Pd3P2Se6S2 (P-3m1), at 600 K by r2SCAN+rVV10 => lattice contribution to the thermal conductivity along a within one grain of size 100 nm 0.73 W/m-K, grain-interior phonon thermal conductivity parallel to b at 100 nm grain size 0.73 W/m-K, lattice thermal conductivity along the c axis within a single 100 nm grain 0.55 W/m-K
monoclinic Rh2Al9 (P2_1/c, No. 14), at a temperature of 300 K by r²SCAN (remark: metallic, and in good metals electrons carry most of the heat; the lattice part leaves out scattering by electrons, so may be too high) => lattice contribution to the thermal conductivity along a within one grain of size 100 nm 1.9 W/m-K, grain-interior phonon thermal conductivity parallel to b at 100 nm grain size 1.8 W/m-K, lattice thermal conductivity along the c axis within a single 100 nm grain 1.9 W/m-K
monoclinic RbGdW2O8 (C2/c, No. 15), at a temperature of 600 K by r²SCAN => lattice contribution to the thermal conductivity along a within one grain of size 100 nm 1.5 W/m-K, grain-interior phonon thermal conductivity parallel to b at 100 nm grain size 1.2 W/m-K, lattice thermal conductivity along the c axis within a single 100 nm grain 1.9 W/m-K
orthorhombic BaGd2NiO5 (Immm, No. 71), at a temperature of 300 K by r2SCAN+U => lattice contribution to the thermal conductivity along a within one grain of size 100 nm 3.1 W/m-K, grain-interior phonon thermal conductivity parallel to b at 100 nm grain size 2.4 W/m-K, lattice thermal conductivity along the c axis within a single 100 nm grain 1.8 W/m-K